one Ta adatom at the A step of Ir(111), the step with a square microfacet
functional: transition-state theory on r2SCAN+rVV10
remark: this method missed its lab check on barriers
downhill hop rate across the step edge, per path, 25 °C: 1.1e-09 s⁻¹
downhill hop rate across the step edge, per path, 100 °C: 2.2e-05 s⁻¹
downhill hop rate across the step edge, per path, 250 °C: 1.8 s⁻¹
downhill hop rate across the step edge, per path, 400 °C: 940 s⁻¹